DFT-PBEsol gives a (100)-oriented Hf2WGa2 surface [P4/mbm, No. 127] (6.9 Å film) a calculated Eg of 0.00 eV.

vdW-DF2 gives a (100)-oriented RuIn3 surface [Pnma, No. 62] (10.9 Å film) a density of states within about 0.2 eV of the Fermi energy of 0.577 states/eV per atom.

DFT-r2SCAN predicts that a (100)-oriented Nb6WPd surface [I4/mmm, No. 139] (11.4 Å film) has a density of states within about 0.2 eV of the Fermi energy of 0.994 states/eV per atom.

DFT-PBEsol predicts that a (010)-oriented CaSn4Se6 surface [Cmm2, No. 35] (8.8 Å film) has a mean nearest-neighbour distance of 2.732 Å, a vertical distance between the film's topmost and bottommost nuclei of 6.396 Å and a minimum distance between any two atoms of 2.680 Å.

DFT-HSE06 predicts that a (100)-oriented In3Ga2As3Sb2 surface [Imm2, No. 44] (6.5 Å film) has a calculated lowest direct bandgap of 0.890 eV.

r2SCAN+rVV10 gives Co replacing Zr (3-fold site) in hexagonal zirconium(II) oxide [P-62m, No. 189] (1 in 18) a density of states within about 0.4 eV of the Fermi energy of 0.217 states/eV per atom.

DFT-HSE06 predicts that a neutral Cu interstitial defect in RbLuO2 [P6_3/mmc, No. 194] (32-atom cell, from the pure elements) (remark: doubtful: it includes the strain energy of another functional's geometry) has a formation energy E_f of 5.64 eV.

DFT-PBEsol gives a (001)-oriented Pb4CdS5 surface [I4/m, No. 87] (8.8 Å film) an ionization potential (IP) of 4.65 eV.

DFT-r2SCAN predicts that a (10-10)-oriented La2PtAs2 surface [P6_3/mmc, No. 194] (11.3 Å film) has a density of states within about 0.2 eV of the Fermi energy of 0.254 states/eV per atom.

r2SCAN+rVV10 predicts that a neutral O vacancy (site 3 of 4) in HFeO2 [P1, No. 1] (32-atom cell, from the pure elements) has a formation energy E_f of 4.05 eV.

DFT-PBEsol predicts that Ge replacing Ga in Ta10Ga6N [P-31m, No. 162] (1 in 12) has an energy of substitution of -0.39 eV.

DFT-r2SCAN predicts that a neutral Sb vacancy in RuSbP [Pmn2_1, No. 31] (24-atom cell, from the pure elements) has a formation energy E_f of 2.10 eV.

r2SCAN0 predicts that P substituting for S in Ac2SH4 [R-3m] (1 in 7) has a calculated widest DOS gap near the Fermi level EF of 2.340 eV, a calculated HOMO-LUMO energy gap ΔEHL of 2.123 eV, a M_tot per cell of 1 μ_B and a maximum spin magnetic moment on a single atom of 0.630 μ_B.

DFT-r2SCAN predicts that H replacing O in bismuth oxytelluride [I4/mmm, No. 139] (25% H) (remark: doubtful: the average over energy may be far from the value at the Fermi level itself, and can even change the other way) has a density of states within about 0.4 eV of the Fermi energy of 0.326 states/eV per atom.

B1WC gives K2NiF4-type calcium orthosilicate [I4/mmm, No. 139] a calculated widest DOS gap near the Fermi level EF of 5.862 eV and a calculated HOMO-LUMO energy gap ΔEHL of 5.862 eV.

BEEF-vdW predicts that Cs2ThI4Br2 [I4/mmm, No. 139] (remark: doubtful) has a directionally averaged hole effective mass (harmonic mean) of 1.213 m_e.

DFT-r2SCAN gives a (101)-oriented Y5Sc4Rh4 surface [I4/m, No. 87] (3.9 Å film) a calculated Eg of 0.00 eV.

DFT-PBEsol gives the (100) surface of In3Al2AsSb4 [I-4m2] (4.5 Å film) an ionization potential (IP) of 4.82 eV.

rVV10 predicts that Sb2S2Te [R3m, No. 160] has a G_Hill of 22.06 GPa, an E_Hill of 55.85 GPa, an elastic stiffness c11 of 87.82 GPa, an elastic stiffness c12 of 27.50 GPa and an elastic stiffness c13 of 24.85 GPa.

r2SCAN+D3(BJ)-ATM+SOC gives In substituting for Cd (site 2 of 3) in Cd3Zn3SeTe5 [P1] (1 in 6) (remark: doubtful: it includes the strain energy of another functional's geometry) an energy of substitution of 0.99 eV.

MACE-MPA-0 (machine-learned potential) gives Na replacing Ag in Ba2AgO3 [Immm, No. 71] (1 in 5) an energy of substitution of -1.46 eV.

DFT-PBEsol predicts that Mg2Cd3S4Se [R3m] has a calculated lowest direct bandgap of 1.114 eV.

DFT-r2SCAN gives a (100)-oriented TiTa surface [Cmmm, No. 65] (6.9 Å film) (remark: doubtful: the cells may differ in a second way, such as a distortion that only some of them made, so their differences needn't come from the stated change) a vacuum work function of 4.77 eV.

r2SCAN+SOC predicts that a (111)-oriented Y6Al2C surface [Fm-3m, No. 225] (5.5 Å film) has a vacuum work function of 3.67 eV.